First-principles data

Task: estimate the rev-vdW-DF2//r2SCAN+rVV10 result for ZnEt2 adsorbed on amorphous SiO2 with 2.1 OSiMe3 and 2.1 OH per nm² (coverage 0.69 per nm², intact) (remark: not checked against measurements; one small patch, and a learned potential made the glass; the surface is metastable, as it has a lower form).
Answer: E$_{ads}$ (negative for stable adsorption) -0.70 eV

Q: What does optB88-vdW//rev-vdW-DF2 give for AlH$_{2}$Cl_ads on ruthenium (0001) (remark: the same calculation in rev-vdW-DF2 missed its lab check)?
A: The adsorption energy (negative values indicate binding) is -3.44 eV and the formation energy referenced to solid Al and gas-phase HCl and H$_{2}$ is -3.83 eV.

Q: What does RPBE-D3//r2SCAN+rVV10 give for BCl$_{3}$ adsorbed on the hydroxylated (10$\bar{1}$0) surface of wurtzite ZnO carrying 3.0 terminal OH, 3.0 bridging OH and 3.0 H$_{2}$O per nm² (coverage 0.75 per nm², intact) (remark: not checked against measurements; at best metastable, as a reacted form is lower in r2SCAN+rVV10; a bond of the surface opens)?
A: The E$_{ads}$ (negative for stable adsorption) is -1.56 eV.

Q: What does r2SCAN+rVV10//rev-vdW-DF2 give for adsorbed TiF$_{3}$ on N/Ti-terminated TiN(100) (remark: the same calculation in rev-vdW-DF2 missed its lab check)?
A: The adsorption energy (negative values indicate binding) is -2.93 eV and the formation energy referenced to solid Ti and gas-phase HF and H$_{2}$ is -6.40 eV.